Computed values

DFT (r2SCAN) gives Cr2Ni6Rh (Fmmm, No. 69) a n(Cr 3d) per atom summed over filled states of 5.1, a mean energy of the filled chromium 3d states measured from the Fermi level of -2.37 eV, a n(Ni 3d) per atom summed over filled states of 8.8, a mean energy of the filled nickel 3d states measured from the Fermi level of -2.16 eV, a n(Rh 4d) per atom summed over filled states of 8.3 and a mean energy of the filled rhodium 4d states measured from the Fermi level of -3.35 eV.
r2SCAN+rVV10 gives Cs3NdCl6 (Pbcm, No. 57) a n(Cs 5p) per atom summed over filled states of 6.0, a barycentre of the filled part of the Cs 5p band referenced to the valence band edge Ev of -5.88 eV, a n(Nd 5d) per atom summed over filled states of 1.6, a n(Cl 3p) per atom summed over filled states of 5.6 and a barycentre of the filled part of the Cl 3p band referenced to the valence band edge Ev of -0.86 eV.
DFT (r2SCAN) predicts that Fe2Ni5Ir2 (C2/m) has a n(Fe 3d) per atom summed over filled states of 6.6, a mean energy of the filled iron 3d states measured from the Fermi level of -3.47 eV, a n(Ni 3d) per atom summed over filled states of 8.8, a mean energy of the filled nickel 3d states measured from the Fermi level of -2.32 eV, a n(Ir 5d) per atom summed over filled states of 8.0 and a mean energy of the filled iridium 5d states measured from the Fermi level of -3.65 eV.
DFT (r2SCAN) gives FeCoIr4 (Cmc21, No. 36) a n(Fe 3d) per atom summed over filled states of 6.5, a mean energy of the filled iron 3d states measured from the Fermi level of -3.42 eV, a n(Co 3d) per atom summed over filled states of 7.7, a mean energy of the filled cobalt 3d states measured from the Fermi level of -2.54 eV, a n(Ir 5d) per atom summed over filled states of 7.9 and a mean energy of the filled iridium 5d states measured from the Fermi level of -3.78 eV.